DFT results

crystal & space group & case & functional & result \\
\hline
Mo4C3Si & Pmm2 & In substituting for Si, 1 in 4 & DFT-LDA & density of states within about 0.4 eV of the Fermi energy 0.409 states/eV per atom \\
tetragonal Ga₄Ir₂Rh & I4/mmm, #139 & Ag dopant on a Rh site, 1 of 4 replaced & GGA-PBEsol & density of states within about 0.4 eV of the Fermi energy 0.439 states/eV per atom \\
Y6MnSn2 & P-62m & (10-10) surface, 7.0 Å film & GGA-PBEsol & work function Φ 3.24 eV \\
rhombohedral Mo₂Ti₃ & R3̄m, #166 & - & HSE & calculated band gap E_g 0.00 eV \\
orthorhombic ordered CdS₀.₆Te₀.₄ & Imm2, #44 & (100)-oriented surface, film thickness 8.6 Å & Stillinger-Weber (force field) & surface formation energy 0.72 J/m^2 \\
hexagonal vanadium diboride & - & La dopant on a vanadium site, 1 of 8 replaced & r²SCAN+SOC & density of states within about 0.4 eV of the Fermi energy 0.451 states/eV per atom \\
C40 niobium disilicide & P6₂22, #180 & Sc dopant on a Nb site, 11.1% Sc substitution & r²SCAN & unit-cell parameter a 4.806 Å; unit-cell parameter c 6.615 Å; average of the 10 shortest interatomic distances from the doping site 2.740 Å; relative change in volume per atom 1.094 % \\
hexagonal Co₂NiPd & P6̄m2, #187 & (112̄0)-oriented surface, film thickness 6.4 Å & GGA-PBEsol & density of states within about 0.2 eV of the Fermi energy 1.190 states/eV per atom; spin polarisation of the electronic states near the Fermi level -74.95 %; maximum spin magnetic moment on a single atom 2.000 μB \\
Rb2HOBr & P21/m & (010) surface, 6.6 Å film & HSE & CBM depth below vacuum 1.21 eV \\
ScCuOS & R-3m & (11-20) surface, 3.6 Å film & DFT-LDA & CBM depth below vacuum 4.04 eV \\
triclinic Al₂Au₅ & P1̄, #2 & - & GGA-PBEsol & unit-cell parameter a 5.982 Å; cell parameter along the b axis 6.453 Å; unit-cell parameter c 7.444 Å \\
Ca2Sn2TeSeO12 & C2 & - & r²SCAN & mean bond length at the Te site for 6-fold coordination 1.930 Å; mean bond length at the Se site for 6-fold coordination 1.819 Å \\